Computed values

r²SCAN gives the 119Sn Mössbauer spectrum of LaPtAuSn2 (space group P2_1/m) an average isomer shift relative to CaSnO3 or SnO2 of 1.66 mm/s. r²SCAN gives Ba6SrCa8 (space group R-3) a single-crystal elastic constant C11 of 21.4 GPa, a single-crystal elastic constant C12 of 6.1 GPa, a single-crystal elastic constant C13 of 6.7 GPa, a single-crystal elastic constant C33 of 23.7 GPa, a single-crystal elastic constant C44 of 3.6 GPa and a single-crystal elastic constant C14 of 3.1 GPa. r²SCAN+rVV10 gives IrCl4F6 (space group P21/c) a net magnetization of 0.27 μ_B/atom. r²SCAN predicts that FeRuPt6 (space group C2/m) has a maximum ρλ over the transport axes of 20.8 ×10⁻¹⁶ Ω m². r²SCAN gives CoInSb (space group F-43m) a mean Bader atomic volume of cobalt of 14.5 Å^3, a mean Bader atomic volume of indium of 19.0 Å^3 and a mean Bader atomic volume of antimony of 25.2 Å^3. r²SCAN gives Bi4CrS7 (space group C2/m) a density of states at the Fermi level with spin-orbit coupling of 0.10 per eV per atom. r²SCAN gives NiIrIn2 (space group P4/mmm) a 3d-projected electron count per Ni site in the occupied bands of 9.0, an E_F-referenced center of mass of the occupied Ni 3d partial DOS of -1.82 eV, a 5d-projected electron count per Ir site in the occupied bands of 8.2, an E_F-referenced center of mass of the occupied Ir 5d partial DOS of -2.79 eV, a 5s-projected electron count per In site in the occupied bands of 1.0 and an E_F-referenced center of mass of the occupied In 5s partial DOS of -7.09 eV. r²SCAN predicts that half-Heusler HfNiPb has an electron effective mass m* of 0.54 m_e. r²SCAN gives Hf4N5 (space group I4/m) an atomic volume of 12.6 Å3/atom. r²SCAN+rVV10 gives TlCaCdBr5 (space group C2/c) an EFG V_zz (Cd) of -4.09 ×10²¹ V/m² and an electric field gradient asymmetry η at the cadmium nucleus of 0.36. r²SCAN gives Ba2Pd6ZnGe (space group C2/m) a Zn quadrupolar coupling constant C_Q (absolute value) of 31.3 MHz, a highest pure quadrupole resonance frequency of zinc of 9.28 MHz, an EFG V_zz (Ge) of -13.0 ×10²¹ V/m², an electric field gradient asymmetry η at the germanium nucleus of 0.07, a Ge quadrupolar coupling constant C_Q (absolute value) of 61.7 MHz and a highest pure quadrupole resonance frequency of germanium of 10.3 MHz. r²SCAN+rVV10 predicts that BaSr2SiO (space group P4/mmm) has a lightness in the CIE L*a*b* color space of 67, a color coordinate a* of 0.00, a b* (CIELAB color) of -1 and a chroma in the CIE L*a*b* colour space of 1. r²SCAN+rVV10 shifted to the HSE06 gap predicts that C6H15ClN2S (space group P-1) has a direct optical absorption onset E_onset at 1 μm⁻¹ of 4.46 eV, a calculated absorption onset relative to the band gap of 0.01 eV, a direct optical absorption onset E_onset at 10 μm⁻¹ of 4.82 eV, an α at 589 nm (direct transitions only) of 0.00 per μm and a theoretical maximum power conversion efficiency of a 0.5 μm thick solar cell from direct absorption of 0.0 %. r²SCAN+U predicts that MnVAsO6 (space group P-31c) has a Mn magnetic moment of 4.26 Bohr magnetons and a V magnetic moment of 0.17 Bohr magnetons. r²SCAN gives SrYb(OH)2Br2 (space group P3m1) an E above hull of 69 meV atom⁻¹, an energy of cohesion of 4.24 eV per atom, a crystallographic density D_x of 5.05 g/cm³ and an energy of formation including the spin-orbit interaction of -2.126 eV per atom. r²SCAN+rVV10 gives C12H19BO4 (space group P-1) a valence-band separation E_v1 − E_v2 of 0.35 eV. r²SCAN gives Cs3Cd2PaO6 (space group P-3m1) an E above hull of 76 meV atom⁻¹, an energy of cohesion of 4.34 eV per atom, a crystallographic density D_x of 5.49 g/cm³ and an energy of formation including the spin-orbit interaction of -2.049 eV per atom. r²SCAN predicts that MnGe2 (space group C2/m) has a Mn 3d projected DOS at the Fermi level (states/eV per Mn atom) of 0.76, a Ge 4s projected DOS at the Fermi level (states/eV per Ge atom) of 0.040 and a Ge 4p projected DOS at the Fermi level (states/eV per Ge atom) of 0.32. r²SCAN gives Sc8Se (space group P-62m) a D(E_F) of 1.09 per eV per atom. r²SCAN predicts that Ca2MgZn3Al4 (space group P-4m2) has a 3d-projected electron count per Zn site in the occupied bands of 9.9, an E_F-referenced center of mass of the occupied Zn 3d partial DOS of -7.49 eV, a 3p-projected electron count per Al site in the occupied bands of 3.1 and an E_F-referenced center of mass of the occupied Al 3p partial DOS of -2.38 eV. r²SCAN+rVV10 gives Zn4(P2Se6)3 (space group C2/m) an atomic volume of 25.6 Å3/atom. r²SCAN+rVV10 shifted to the HSE06 gap gives Cs3KAu2Bi2 (space group Pm) a n_∞ of 2.85, a high-frequency relative permittivity of 8.10, a refractive index at a wavelength of 589 nm of 3.86, a double refraction at long wavelengths of 0.564, a birefringence at a wavelength of 589 nm of 1.595 and a direct optical absorption onset E_onset at 1 μm⁻¹ of 1.63 eV. r²SCAN gives Ca5Ag2Au (space group I4/mcm) a real dielectric function ε_1(633 nm) of -11 and an absorptive part ε_2 of the complex permittivity for 633 nm light of 8.1. r²SCAN predicts that Sc2Mg3Zn3 (space group R3m) has a lightness in the CIE L*a*b* color space of 77, a color coordinate a* of 1, a b* (CIELAB color) of 2 and a chroma in the CIE L*a*b* colour space of 2.